DFT results

Mg7Au [Fm-3m], neutral O interstitial, 64-atom cell
functional: HSE06
remark: doubtful
N(E) within ~0.4 eV of E<sub>F</sub>: 0.408 states/eV per atom

In<sub>2</sub>GaBSb<sub>4</sub> [Pmm2], Cd dopant on an In site (CdIn), site fraction 1/8
functional: HSE06
N(E) within ~0.4 eV of E<sub>F</sub>: 0.166 states/eV per atom

Sr2Ag4GaSn3 [C222], Na substituting for Sr, 1 in 6
functional: HSE06
N(E) within ~0.4 eV of E<sub>F</sub>: 0.421 states/eV per atom

Nb3MoN4 [Amm2], C substituting for N (next to 1 Mo and 5 Nb), 25% C
functional: MS2
N(E) within ~0.4 eV of E<sub>F</sub>: 0.152 states/eV per atom

NiAs-type AlAs, Sb dopant on an As site (SbAs), site fraction 1/18
functional: OFR2
remark: doubtful
N(E) within ~0.4 eV of E<sub>F</sub>: 0.214 states/eV per atom

SnPtS2Te2 [Imm2]
functional: N12
N(E) within ~0.4 eV of E<sub>F</sub>: 0.240 states/eV per atom

La<sub>5</sub>In<sub>3</sub>O (lanthanum indium oxide) [Fmmm]
functional: HISS
remark: doubtful: the average over energy may be far from the value at the Fermi level itself, and can even change the other way
N(E) within ~0.4 eV of E<sub>F</sub>: 0.574 states/eV per atom

intermetallic HfTaNi<sub>6</sub> [P-6m2], Al dopant on a Ni site (AlNi) (site 1 of 2), site fraction 1/18
functional: SOGGA
N(E) within ~0.4 eV of E<sub>F</sub>: 0.562 states/eV per atom

Pu2ZnGa3 [R-3m]
functional: TM
N(E) within ~0.4 eV of E<sub>F</sub>: 1.333 states/eV per atom
spin polarization near E<sub>F</sub>: 69.60 %
maximum site-projected spin moment: 5.196 μB

Ru6GeSi5 [Pmmm], Co substituting for Ru (14-fold site), 1 in 12
functional: PBEsol
N(E) within ~0.4 eV of E<sub>F</sub>: 0.286 states/eV per atom

Ag4Cu8O15F [P1]
functional: r2SCAN
N(E) within ~0.4 eV of E<sub>F</sub>: 0.406 states/eV per atom

Zr<sub>3</sub>W<sub>3</sub>Al<sub>2</sub>C<sub>4</sub> (zirconium tungsten aluminum carbide) [P-3m1], neutral Al antisite on the C site (AlC) (site 1 of 2), 48-atom simulation cell
functional: r2SCAN
N(E) within ~0.4 eV of E<sub>F</sub>: 0.350 states/eV per atom

CaCoCuGe<sub>2</sub> (calcium cobalt copper germanide) [I-4m2], neutral Ge antisite on the Co site (GeCo), 25-atom simulation cell
functional: vdW-DF-cx
N(E) within ~0.4 eV of E<sub>F</sub>: 0.573 states/eV per atom
spin polarization near E<sub>F</sub>: -6.41 %
maximum site-projected spin moment: 0.255 μB

HfZrPd4In2 [P-6m2], neutral Zr vacancy, 32-atom cell
functional: HSE06
N(E) within ~0.4 eV of E<sub>F</sub>: 0.500 states/eV per atom

ZrTi<sub>4</sub>NbN<sub>6</sub> (zirconium titanium niobium nitride) [P3m1], neutral Ti vacancy (VTi) (site 3 of 4), 48-atom simulation cell
functional: PBEsol
remark: doubtful: the cells may differ in a second way, such as a distortion that only some of them made, so their differences needn't come from the stated change
N(E) within ~0.4 eV of E<sub>F</sub>: 0.376 states/eV per atom

intermetallic BaPt<sub>4</sub>Pd<sub>8</sub> [C2/m]
functional: HSE06
N(E) within ~0.4 eV of E<sub>F</sub>: 0.793 states/eV per atom

ZrTi<sub>3</sub>Pt<sub>4</sub>Si<sub>4</sub> (zirconium titanium platinum silicide) [Pm], neutral Zr antisite on the Pt site (ZrPt) (site 2 of 4), 24-atom simulation cell
functional: PBEsol
N(E) within ~0.4 eV of E<sub>F</sub>: 0.523 states/eV per atom

Fe4Co2SiGe [P-4m2]
functional: PBEsol
N(E) within ~0.4 eV of E<sub>F</sub>: 0.614 states/eV per atom
spin polarization near E<sub>F</sub>: 4.59 %
maximum site-projected spin moment: 2.677 μB
Fe<sub>2</sub>CoGe–Fe<sub>2</sub>CoSi mixing energy (F-43m endmembers as reference): 2.237 meV/atom

intermetallic Zr<sub>2</sub>PtGa<sub>2</sub> [P4/mbm], neutral H interstitial (H<sub>i</sub>), 30-atom simulation cell
functional: HSE06
N(E) within ~0.4 eV of E<sub>F</sub>: 0.240 states/eV per atom

BaIrP (barium iridium phosphide) [P2<sub>1</sub>3], C dopant on a P site (CP), site fraction 1/16
functional: r2SCAN
N(E) within ~0.4 eV of E<sub>F</sub>: 0.339 states/eV per atom

intermetallic Mg<sub>2</sub>Zn<sub>3</sub>Al [R-3m]
functional: mTASK
N(E) within ~0.4 eV of E<sub>F</sub>: 0.277 states/eV per atom

CaCo<sub>2</sub>SiP [I4mm], Rh dopant on a Co site (RhCo), site fraction 1/10
functional: LDA
N(E) within ~0.4 eV of E<sub>F</sub>: 0.628 states/eV per atom

Mg<sub>4</sub>Nb<sub>4</sub>Fe<sub>3</sub>RuNi<sub>4</sub> [P-43m]
functional: PBEsol
N(E) within ~0.4 eV of E<sub>F</sub>: 0.818 states/eV per atom
MgNbRuNi–MgNbFeNi mixing energy (F-43m endmembers as reference): 2.665 meV/atom

intermetallic HfTa [Pm-3m]
functional: PBEsol
N(E) within ~0.4 eV of E<sub>F</sub>: 1.637 states/eV per atom
mixing energy relative to Ta and Hf in the Im-3m structure: 106.9 meV/atom

Co2B [I4/mcm], P substituting for B, 25% P
functional: optB88-vdW
N(E) within ~0.4 eV of E<sub>F</sub>: 1.089 states/eV per atom
spin polarization near E<sub>F</sub>: -45.94 %
net spin magnetic moment per cell: 6.367 μB
maximum site-projected spin moment: 0.824 μB

Pd<sub>3</sub>Sn<sub>2</sub>S<sub>2</sub> (palladium tin sulfide) [I2<sub>1</sub>3], N dopant on a S site (NS), site fraction 1/8
functional: AM05
N(E) within ~0.4 eV of E<sub>F</sub>: 0.346 states/eV per atom

Mo<sub>3</sub>Ge<sub>4</sub>Si<sub>2</sub> [C2/m]
functional: rMS-RPBEl
N(E) within ~0.4 eV of E<sub>F</sub>: 0.175 states/eV per atom

L11 PdAg [R-3m], neutral Ag antisite on the Pd site (AgPd), 32-atom simulation cell
functional: HSE06
N(E) within ~0.4 eV of E<sub>F</sub>: 0.298 states/eV per atom

intermetallic Nb<sub>2</sub>VIr<sub>5</sub> [Amm2]
functional: LDA
N(E) within ~0.4 eV of E<sub>F</sub>: 0.795 states/eV per atom
maximum site-projected spin moment: 0.001 μB

VNiP [P-62m], neutral Ni vacancy, 27-atom cell
functional: optB88-vdW
N(E) within ~0.4 eV of E<sub>F</sub>: 0.945 states/eV per atom

Sc2VNi9 [P4/mmm], Nb substituting for V, 1 in 4
functional: r2SCAN+rVV10
N(E) within ~0.4 eV of E<sub>F</sub>: 0.663 states/eV per atom

intermetallic WMnPd<sub>14</sub> [P4/mmm]
functional: r2SCAN
N(E) within ~0.4 eV of E<sub>F</sub>: 0.962 states/eV per atom
spin polarization near E<sub>F</sub>: -2.86 %
maximum site-projected spin moment: 4.242 μB